Calculated properties

melt-quenched amorphous Al2O3–SiO2–BaO (36.1 mol% Al2O3, 36.7 mol% SiO2, 27.2 mol% BaO)
functional: DFT (r2SCAN)
remark: a learned potential made the glass
static relative permittivity ε_r: 8.24

melt-quenched amorphous ZnO-SnO2-In2O3 (molar ratio 44.2:39.5:16.3)
functional: r2SCAN with HSE06's shift
remark: a learned potential made the glass
n (λ = 633 nm): 2.098

amorphous Al66Lu20La14 oxide
functional: DFT (r2SCAN)
remark: a learned potential made the glass
static relative permittivity ε_r: 12.3

melt-quenched amorphous La2O3–HfO2–ZrO2 (33.3 mol% La2O3, 45.3 mol% HfO2, 21.3 mol% ZrO2)
functional: DFT (r2SCAN)
remark: a learned potential made the glass
static relative permittivity ε_r: 23.8

amorphous Sb40Se31Te29
functional: r2SCAN+rVV10
remark: a learned potential made the glass
mass density (ρ): 5.550 g/cm^3
elastic modulus (E): 20.6 GPa
mean coordination number: 2.62
bond length averaged over all bonds: 2.775 Å
formation energy per atom: -0.0984 eV/atom

amorphous Hf66Al23Mg11 oxide
functional: r2SCAN+rVV10
remark: a learned potential made the glass
mass density (ρ): 7.918 g/cm^3
elastic modulus (E): 156 GPa
avg. CN of cations: 5.87
bond length averaged over all bonds: 2.047 Å
formation energy per atom: -3.56 eV/atom

amorphous As46S44.8Se9.2
functional: hybrid DFT (HSE06)
remark: a learned potential made the glass
computed bandgap energy with band tails omitted: 2.42 eV

amorphous Si39Hf36Al25 oxide
functional: r2SCAN+rVV10
remark: a learned potential made the glass
mass density (ρ): 4.979 g/cm^3
elastic modulus (E): 95.9 GPa
avg. CN of cations: 4.79
bond length averaged over all bonds: 1.873 Å
formation energy per atom: -3.26 eV/atom

amorphous Ga55In40Ge5 oxide
functional: DFT (r2SCAN)
remark: a learned potential made the glass
static relative permittivity ε_r: 13.6

melt-quenched amorphous Sb49Te32S19 (at.%)
functional: r2SCAN with HSE06's shift
remark: a learned potential made the glass
n (λ = 1550 nm): 4.748

melt-quenched amorphous HfO2–Al2O3–Ta2O5 (85.7 mol% HfO2, 7.4 mol% Al2O3, 6.9 mol% Ta2O5)
functional: r2SCAN with HSE06's shift
remark: a learned potential made the glass
computed Tauc bandgap E_g: 5.13 eV
n (λ = 633 nm): 2.072

melt-quenched amorphous Al2O3–La2O3 (76 mol% Al2O3, 24 mol% La2O3)
functional: DFT (r2SCAN)
remark: a learned potential made the glass
static relative permittivity ε_r: 12.7

melt-quenched amorphous ZnO–GeO2–In2O3–SnO2 (53.5 mol% ZnO, 27.8 mol% GeO2, 7 mol% In2O3, 11.8 mol% SnO2)
functional: DFT (r2SCAN)
remark: a learned potential made the glass
static relative permittivity ε_r: 12.2

melt-quenched amorphous N30Si70 (2.607 g/cc)
functional: r2SCAN+rVV10
remark: a learned potential made the glass
elastic modulus (E): 158 GPa
mean coordination number: 3.69
bond length averaged over all bonds: 2.067 Å
formation energy per atom: -0.374 eV/atom
pressure: -0.53 GPa

amorphous Ge26Sn10Se64
functional: r2SCAN+rVV10
remark: a learned potential made the glass
mass density (ρ): 4.496 g/cm^3
elastic modulus (E): 17.1 GPa
mean coordination number: 2.69
bond length averaged over all bonds: 2.464 Å
formation energy per atom: -0.236 eV/atom

amorphous Hf53Si27Mg20 oxide
functional: r2SCAN with HSE06's shift
remark: a learned potential made the glass
computed Tauc bandgap E_g: 5.81 eV
n (λ = 633 nm): 1.875